* La6CSe3S2 in C2/m: r2SCAN+rVV10 mean interband ε2 from 800 to 2500 nm 14
* monoclinic Ba2PdP2 in C2/m, no. 12: r2SCAN+rVV10 mean interband ε2 from 800 to 2500 nm 11
* AgAu3Si in Amm2: r2SCAN mean interband ε2 from 800 to 2500 nm 57
* orthorhombic Eu5In2Sb6 in Pbam, no. 55: r2SCAN+rVV10 mean interband ε2 from 800 to 2500 nm 8.7
* Pr2Zn5Pb in Cmcm: r2SCAN mean interband ε2 from 800 to 2500 nm 37
* La2W2N5 in P4/mmm: r2SCAN mean interband ε2 from 800 to 2500 nm 14
* AuGeTe3 in C2/m: r2SCAN+rVV10 mean interband ε2 from 800 to 2500 nm 14
* tetragonal Cu3Au12Zn in P4/mmm, no. 123: r2SCAN mean interband ε2 from 800 to 2500 nm 27
* CaCo2Ga2B in P4/mmm: r2SCAN mean interband ε2 from 800 to 2500 nm 27
* Ta3As in I-4: r2SCAN mean interband ε2 from 800 to 2500 nm 49
* Ba2Ir2Ga in C2/c: r2SCAN mean interband ε2 from 800 to 2500 nm 19
* tetragonal Y2Pt4Ge3Sb in P-4m2, no. 115: r2SCAN mean interband ε2 from 800 to 2500 nm 26
* tetragonal ZrPt5Al in P4/mmm, no. 123: r2SCAN mean interband ε2 from 800 to 2500 nm 12
* ThNi2Al3 in P6/mmm: r2SCAN mean interband ε2 from 800 to 2500 nm 23
* tetragonal SrMgIrZn2 in P4/mmm, no. 123: r2SCAN mean interband ε2 from 800 to 2500 nm 3.1
* orthorhombic Sc4Al3Si in Pmm2, no. 25: r2SCAN mean interband ε2 from 800 to 2500 nm 27
* hexagonal Ni12Pt2Si7 in P-6, no. 174: r2SCAN mean interband ε2 from 800 to 2500 nm 25
* tetragonal GaZrS in P4/nmm, no. 129: r2SCAN mean interband ε2 from 800 to 2500 nm 13
* orthorhombic SrRuGa4 in Pmma, no. 51: r2SCAN mean interband ε2 from 800 to 2500 nm 21
* orthorhombic MgPdCuAu in Pmmm, no. 47: r2SCAN mean interband ε2 from 800 to 2500 nm 37
* orthorhombic YSc2Ag4Si4 in Immm, no. 71: r2SCAN mean interband ε2 from 800 to 2500 nm 20
* hexagonal La3Rh2In3Ge in P-62m, no. 189: r2SCAN mean interband ε2 from 800 to 2500 nm 33
* orthorhombic Sc2GeAs in Cmcm, no. 63: r2SCAN mean interband ε2 from 800 to 2500 nm 16
* hexagonal Hf6PtAs2 in P-62m, no. 189: r2SCAN mean interband ε2 from 800 to 2500 nm 30